compound & system & theory & remark & log10 of the zero-point-corrected reverse rate per second (at 125 °C) & log10 of the zero-point-corrected reverse rate per second (at 400 °C) \\
\hline
Si dangling bond backed by three C near the nitrided SiO$_2$/4H-SiC interface on the polar faces & 0.7 Å into the 4H-SiC from interface 1, the Si face, (0001), of 4H-SiC against nitrided SiO2, total charge 0, reaction: Si-H + HCl → Si-Cl + H2 & r2SCAN + transition-state theory with a kT/h prefactor & one path at one site in one model; the products have a lower arrangement; not checked against measurements & -1.0 & 4.9 \\
V_O near the interface of HfO$_2$/SiO$_2$ on Si$_{0.75}$Ge$_{0.25}$(001) pseudomorphically strained to Si & 0.7 Å into the amorphous SiO2 from interface 1, the upper (001) face of Si0.75Ge0.25 against SiO2, total charge 0, reaction: Si-Si + HF → Si-F + H-Si & r2SCAN + transition-state theory with a kT/h prefactor & one path at one site in one model; the products have a lower arrangement; not checked against measurements & -20.6 & -6.7 \\
threefold-coordinated Ge with two Si and one Ge neighbours and an unpaired dangling bond, near SiO$_2$ on relaxed Si$_{0.25}$Ge$_{0.75}$(001) & 0.9 Å into the Si0.25Ge0.75 from interface 1, total charge 0, reaction: Ge-H → H in one of that atom's back bonds & HISS + transition-state theory with a kT/h prefactor & one path at one site in one model; the products have a lower arrangement; the same calculation in HSE06 missed its lab check & 9.8 & 11.3 \\
a Si dangling bond (backed by three Si) near the interface of SiO2 on Si(001) & 0.7 Å into the Si from interface 2, total charge +1, reaction: Si-H → bare Si + H in a nearby bond & r2SCAN + transition-state theory with a kT/h prefactor & one path at one site in one model; the products have a lower arrangement; the same calculation in HSE06 missed its lab check & 10.1 & 11.5 \\
regular bond between Al and O near the interface of amorphous Al$_2$O$_3$ on (001) SnO & 0.4 Å into the amorphous Al2O3 from interface 1, total charge 0, reaction: Al-O + HF → Al-F + H-O & HSE06+D3(BJ) + transition-state theory with a kT/h prefactor & one path at one site in one model; the bonds that change differ from those named; an end point may not be fully relaxed; may include a change elsewhere in the stack; more than one step, with one saddle converged; HSE06 and r2SCAN have different tops; not checked against measurements & 0.1 & 5.6 \\
a Si dangling bond (backed by three Si) near the interface of HfO2 on Si(001) & 0.7 Å into the Si from interface 2, the lower (001) face of Si against HfO2, total charge 0, reaction: Si-H + NH3 → Si-NH2 + H2 & RPBE + transition-state theory with a kT/h prefactor & one path at one site in one model; an end point may not be fully relaxed; more than one step, with one saddle converged; the products have a lower arrangement; not checked against measurements & -1.4 & 4.7 \\
a Si dangling bond (backed by three O) near the interface of nitrided SiO2 on Si0.75Ge0.25(110) strained to Si & 6.1 Å into the amorphous SiO2 from interface 1, total charge 0, reaction: Si• + H2O → Si-OH + H & r2SCAN+rVV10 + transition-state theory with a kT/h prefactor & one path at one site in one model; the bonds that change differ from those named; only one step of a longer route, starting from an intermediate; the products have a lower arrangement; not checked against measurements & 3.7 & 7.7 \\
Si dangling bond back-bonded to three O atoms near the interface of SiO$_2$ on Si$_{0.5}$Ge$_{0.5}$(001) strained to Si & 3.6 Å into the amorphous SiO2 from interface 2, total charge 0, reaction: Si-F + H2O → Si-OH + HF & RPBE + transition-state theory with a kT/h prefactor & one path at one site in one model; the products have a lower arrangement; not checked against measurements & 8.2 & 10.4 \\
near-interface Ga dangling bond with three N back-bonds at SiO$_2$ on both polar faces of Al$_{0.25}$Ga$_{0.75}$N & 0.6 Å into the Al0.25Ga0.75N from interface 1, the metal face, (0001), of Al0.25Ga0.75N against SiO2, total charge 0, reaction: among the atoms of Ga• + HCl, a step that breaks Ga-Cl, Ga-H, Ga-O and Cl-H and forms Al-Cl and O-H & r2SCAN + transition-state theory with a kT/h prefactor & one path at one site in one model; a more direct path may be much lower; may include a change elsewhere in the stack; not checked against measurements & 2.7 & 7.1 \\
an As dangling bond (backed by two Ga) near the interface of Al2O3 on As-terminated GaAs(001) & 0.7 Å into the GaAs from interface 1, the upper As-terminated (001) face of GaAs against Al2O3, total charge +1, reaction: As-H → bare As + H in a nearby bond & HSE06 + transition-state theory with a kT/h prefactor & one path at one site in one model; a route with other bond changes is lower; the bonds that change differ from those named; not checked against measurements & 5.5 & 8.7 \\
O-vacancy defect near the interface between HfO$_2$ and GaN(0001) & 0.8 Å into the amorphous HfO2 from interface 1, the Ga face, (0001), of GaN against HfO2, total charge +1, reaction: H in the O vacancy → the vacancy + H on a nearby anion & HSE06 + transition-state theory with a kT/h prefactor & one path at one site in one model; the products have a lower arrangement; not checked against measurements & 5.9 & 9.0 \\
near-interface Si dangling bond with three N back-bonds at Si$_3$N$_4$ on both polar faces of Al$_{0.25}$Ga$_{0.75}$N & 5.1 Å into the amorphous Si3N4 from interface 2, the N face, (000-1), of Al0.25Ga0.75N against Si3N4, total charge 0, reaction: Si• + NH3 → Si-NH2 + H & HSE06 + transition-state theory with a kT/h prefactor & one path at one site in one model; the bonds that change differ from those named; an end point may not be fully relaxed; not checked against measurements & 9.5 & 11.1 \\
near-interface Ge dangling bond backed by three O, GeO$_2$ on Ge(001) & 3.7 Å into the amorphous GeO2 from interface 2, total charge 0, reaction: Ge-H + HCl → Ge-Cl + H2 & HISS + transition-state theory with a kT/h prefactor & one path at one site in one model; not checked against measurements & -15.9 & -3.9 \\
a regular O atom near the interface of Al2O3 on As-terminated In0.5Ga0.5As(001) & 1.5 Å into the amorphous Al2O3 from interface 1, the upper As-terminated (001) face of In0.5Ga0.5As against Al2O3, total charge +1, reaction: H in a bond of the channel → H on the interface's O & HSE06 + transition-state theory with a kT/h prefactor & one path at one site in one model; an end point may not be fully relaxed; more than one step, with one saddle converged; not checked against measurements & 2.8 & 7.2 \\
a Si dangling bond (backed by two Si and one O) near the interface of HfSiO4 on Si(001) & 0.6 Å into the Si from interface 2, the lower (001) face of Si against HfSiO4, total charge 0, reaction: Si• + H2S → Si-SH + H & r2SCAN + transition-state theory with a kT/h prefactor & one path at one site in one model; the bonds that change differ from those named; the released atom ends up bonded, not free; not checked against measurements & 3.0 & 7.3 \\